Computed values

[r²SCAN] α-quartz (SiO₂) (0001) with 9.7 geminal SiOH/nm², 9.7 OH/nm² replaced by Cl, recoil ejection of OSiCl3 from the surface, kick along the outward normal to the group OSiCl3 as a whole, which has 1 O-Si bond to the surface and whose O lies 2.95 Å below the highest atom, 1.44 nm² cell at 0 K (remark: on a coarse k-mesh that may miss the band edges): calculated slab E_g before the momentum kick = 6.01 eV
[HSE06] O vacancy with added H near the interface of monoclinic HfO₂(001) on amorphous SiO₂, 6.2 Å into the amorphous SiO2 from interface 1 (remark: one site in one model): integrated spin density in charge state +1 = 0.00 Bohr magnetons, length of the shortest bond formed by the H atom, with Si, charge state +1 = 1.448 angstrom, IAO charge on the hydrogen atom (q = +1) = -0.19 e
[rev-vdW-DF2//r²SCAN+rVV10] fluorinated (1̄11)-oriented slab of monoclinic HfO₂ with 18.3 × 10¹⁴ fluorine atoms per cm², ligand transfer F* + TiCl4 → Cl* + TiFCl3, which hands Cl to a top Hf atom (originally bonded to 5 F and 3 O; already with 1 Cl in place of as many F), 1.31 nm² cell (remark: not checked against measurements; the starting surface has a lower form; the surface is metastable, as it has a lower form): ΔE_min of the bound states found relative to the separated reactants = -0.75 eV
[r²SCAN] α-alumina, La_Al–C_Al center, charge +2, C1 symmetry: average C–O bond length over 3 bonds to the defect C = 1.294 angstrom, total spin magnetic moment = 1 Bohr magnetons
[GGA-PBEsol] clean (0001) surface of ruthenium, band of the C-C stretch of CH bonded to two C and Ru (mixed with the bend of CH bonded to two C and Ru; the highest in wavenumber of 4 such; 4 modes per cell) at the reacting site after the step RuCp2 → C10H9Ru* + H* (RuCp2 dissociates at a C-H bond of a ring), 1.0 nm² cell (remark: not checked against measurements; the product may have lower forms): I_IR per cell (E ⊥ surface) = 0.1 km/mol
[rev-vdW-DF2 on r²SCAN+rVV10 geometries] SiN:H (Si-rich, amorphous, H content 13 at.%, model Si₅₂N₅₆H₁₆), one Ar atom, at one cell's lowest site, centred 2.57 Å from the nearest atom of the undisturbed glass, closest contact Ar to H 2.66 Å (remark: not checked against measurements; the glass is a bond-switching model): solution energy E_sol (gas-phase reference, negative = bound) = -0.15 eV
[r²SCAN+rVV10] bixbyite Y₂O₃(111) with a bridging hydroxyl coverage of 3.1 OH/nm², reaction OH* + aniline → NHPh* + H2O (surface group's replacement), 1.94 nm² cell (remark: not checked against measurements; a higher saddle may lie on the way; the path ends above the lowest product, and the step's own rise may be far lower; the product isn't quite the equation's): effective energy barrier including the desorption step (largest climb from any state to any later state) = 2.12 eV
[transition-state theory on r²SCAN+rVV10] H₁₂Si₁₀₈ model of a-Si:H with 10% H, reaction Si-H + NH3 → Si-NH2 + H2 of one molecule with one Si-H bond, at one 1.51 Å bond picked for a low product, with the attacked Si bonded to 1 H and 3 Si, and the leaving H to 1 Si (remark: not checked against measurements; a learned potential made the glass; the highest of 2 saddles; no tunnelling or back reaction): decadic logarithm of the kinetic prefactor in s⁻¹ with the zero-point vibrational term at 25 °C = 14.0, log10 of the reaction rate constant k in s⁻¹ at 400 °C, starting from the molecular precursor state beside the bond = 6.6, decadic logarithm of the kinetic prefactor in s⁻¹ with the zero-point vibrational term at 400 °C = 12.5, log10 of the reaction rate constant k in s⁻¹ at 900 °C, starting from the molecular precursor state beside the bond = 8.7, decadic logarithm of the kinetic prefactor in s⁻¹ with the zero-point vibrational term at 900 °C = 12.0
[HSE06 on r²SCAN geometries] amorphous oxide with a metal composition of In:Ga:Zn = 3:1:1, O atom (bonded to 3 In and 1 Ga; 3.20 Å from the defect) at an O vacancy holding two H (charge 0; as two H on metals; the missing O was bonded to 1 In and 2 Ga; nearest metals Ga at 2.0 Å, Ga at 2.2 Å, In at 2.7 Å, In at 3.4 Å and In at 3.6 Å) (remark: such values missed their lab check; a learned potential made the glass): C_Q(¹⁷O) = 4.12 MHz
[r²SCAN] zinc-blende gallium antimonide (space group No. 216), O_Sb, charge +1, atom: Sb with 4 Ga at 2.60 to 2.68 Å, 5.0 Å from the defect: QTAIM atomic charge of Sb in the ground state = -0.31 e, shift in the QTAIM atomic charge of Sb from its value in the defect-free crystal = 0.00 e
[TASK on r²SCAN geometries] Ia-3 In₂O₃ containing 1.9×10²¹ Pb atoms/cm³ in place of 6.25% of the In atoms, periodic array of neutral dopants, site beside 6 O, at the undoped r2SCAN lattice, site symmetry 2, no spin-orbit coupling (remark: not checked against measurements; another form is close in energy, and other methods may prefer it; its carriers are neither clearly free nor bound): calculated ε̄_s(maj) − E_V of the in-gap Pb s level, majority spin = 2.48 eV, calculated bottom of the majority-spin lead s level in the gap above the valence band edge = 2.11 eV, calculated upper edge of the majority-spin Pb s in-gap level relative to the VBM = 2.59 eV, occupation of the majority-spin Pb s level in the band gap = 88 %, Pb site projection of the spin-majority Pb s-derived gap state = 36 %
[r²SCAN+rVV10] bare wurtzite ZnO(10-10), reaction H2 → H* + H* (dissociative adsorption), 1.34 nm² cell (remark: a product with both H on O may be much lower): calculated band gap of the thin slab with adsorbed products (surface states included) = 1.28 eV